DFT results

compound & space group & case & method & electron work function [eV] \\
\hline
ZrTaSi$_{4}$ & F222 & (110) slab, 8.5 Å thin film & DFT (PBEsol) & 4.24 \\
WCoAl & P3$_{1}$12 & (0001) slab, 4.3 Å thin film & DFT (PBEsol) & 4.48 \\
Fe$_{2}$CoO$_{3}$ & - & slab model of the (001) surface, ~13 Å thick, outermost Fe replaced by Mn & DFT (PBEsol) & 3.42 \\
1T-platinum diselenide & P-3m1 & ultrathin sheet, number of layers: 4 & PBE+D3(BJ) & 4.74 \\